We ran r²SCAN+rVV10 on rescaled r²SCAN geometries on I trapped at a vacancy of Os in OsAl (Pm-3m) (remark: not checked against measurements; the lowest interstitial has a host atom off its site, which may take a high barrier to reach; the small cell strains the interstitial, raising its energy) and found that its log10 of the vacancy-to-host-atom ratio at which half of the iodine is trapped at 100 °C is -102.3, its log10 of the vacancy-to-host-atom ratio at which half of the iodine is trapped at 400 °C is -56.7 and its log10 of the vacancy-to-host-atom ratio at which half of the iodine is trapped at 800 °C is -35.5.